DFT results

With HSE, we obtain for MgCd4Se2Te3 (I-4m2) a theoretical band gap of 1.59 eV.
With rVV10, we obtain for Au4Se4Br3Cl (P1) a formation energy of -0.23 eV/atom.
With GGA-PBEsol, we obtain for MgInAlO4 (R3m) (+3% uniaxial strain along [0001], other dimensions held) an energy relative to the unstrained cell of 7.612 meV/atom and a uniaxial stress, positive in tension of 7.471 GPa.
Calculations on AlTe (Fm-3m) (+1.5% uniaxial strain along [001], other dimensions held) with HSE (remark: without LO-TO splitting) yield a highest zone-center phonon of 139 cm-1.